| formula | space group | functional | result |
|---|---|---|---|
| RbK3(TeO3)2 | P321, trigonal | r2SCAN shifted to the HSE06 gap | static refractive index n(0) 1.70; ε_inf 2.91; refractive index at 589 nm 1.74; static electronic birefringence 0.096; Δn at 589 nm 0.108; V-number 29 |
| Li4CrTi3S8 | Cm | r2SCAN shifted to the HSE06 gap | static refractive index n(0) 2.98; ε_inf 8.88; refractive index at 589 nm 3.96; static electronic birefringence 0.670; Δn at 589 nm 1.826; absorption threshold for vertical transitions at α = 1 μm⁻¹ 1.66 eV |
| RaPb5S6 | C2/m, monoclinic | r2SCAN+rVV10 shifted to the HSE06 gap | static refractive index n(0) 3.22; ε_inf 10.4; refractive index at 589 nm 3.98; static electronic birefringence 0.042; Δn at 589 nm 0.189; absorption threshold for vertical transitions at α = 1 μm⁻¹ 1.85 eV |
| Rh(O2)F4 | P-1, triclinic | r2SCAN+rVV10 shifted to the HSE06 gap | static refractive index n(0) 2.87; ε_inf 8.26; refractive index at 589 nm 1.46; static electronic birefringence 2.524; Δn at 589 nm 0.952; absorption threshold for vertical transitions at α = 1 μm⁻¹ 0.75 eV |